First-principles data

PBEsol+DMFT run on Na2CoS2 [Ibam] finished: largest lasting moment of a d shell in the paramagnet = 2.718 μB, largest instantaneous moment of a d shell = 2.776 μB
optB86b-vdW run on HfCo₆Ge₆ [No. 191] (remark: doubtful: it includes the strain energy of another functional's geometry) finished: energy of formation = -0.3 eV per atom
PBEsol run on Hf3AuN [Pm-3m], -1% biaxial strain in the (110) plane finished: volume = 16 Å³ per atom
MS-B86bl run on TaRu7 [Fm-3m] finished: density of states within about 0.2 eV of the Fermi level = 0.925 states/eV per atom
PET-MAD-S 1.6 (machine-learned potential) run on AgZn₅ [No. 140] finished: energy of formation = 0.1 eV per atom
HSE06 run on Ba2TaO4 [I4/mmm], -1.6% uniaxial strain along [001] finished: density of states within about 0.2 eV of the Fermi level = 0.249 states/eV per atom, energy relative to the unstrained cell = 2.229 meV/atom, uniaxial stress, positive in tension = -2.489 GPa
PBEsol run on SnGe4S2Te3 [Cm] (remark: doubtful: the gap is so narrow that the bands may be inverted) finished: mean electron mass = 0.12 electron masses
evGW0@r²SCAN run on Cs₂KHTe₂O₈ [No. 12] finished: theoretical smallest direct gap = 6.615 eV
PBEsol run on Mg₃Sn₃S₂Te₄ [No. 99] finished: volume = 26 Å³ per atom
PBEsol run on Mg₂Ni₃Si [No. 166], uniaxial strain ∥ [0001]: -2% finished: density of states within about 0.2 eV of the Fermi level = 0.364 states/eV per atom, energy relative to the unstrained cell = 4.101 meV/atom, uniaxial stress, positive in tension = -5.089 GPa
HSE06 run on Mg₃Sn₄GeO₈ [No. 6], under an applied pressure of 4.5 GPa finished: theoretical band gap = 0.7 eV
SevenNet-0 (machine-learned potential) run on Sc3AlN4 [P21/m] finished: volume = 11 Å³ per atom